First-principles data

1. ScPdNi₄ in F-43m, Y atom occupying a Sc lattice site, 1 out of 4: HSE06 energy of substitution 0.27 eV
2. Zr10Si7 in P-31m, neutral Zr vacancy (site 1 of 3), 34-atom cell, Si-rich: SevenNet-l3i5 (machine-learned potential) ΔEf 1.46 eV